Computed values

the reaction Ni(Me-amd)* → Ni* + Me-amd* on Al/Ni-terminated NiAl(110) precovered with 5.3 Al(CH3) per nm² (0.94 nm² cell, Me-amd: N,N'-dimethylacetamidinate) was studied in r²SCAN+rVV10//rev-vdW-DF2 (remark: the same calculation in rev-vdW-DF2 missed its lab check on clean surfaces' barriers; an adsorbed state may be short-lived; the saddle has no imaginary mode on a rigid slab), where its forward activation barrier from the adsorbed reactant equals 0.52 eV and its Ea of the reverse step, with the products adsorbed apart as the reference equals 1.10 eV. Within scalar-relativistic CCSD(T), the isolated neutral P–Rh diatomic system (lowest electronic state found, head-on collision, by centre-of-mass energy) (remark: not checked against measurements) is found to have a r_min at 1000 eV of 0.538 Å and a r_min at 3000 eV of 0.3671 Å.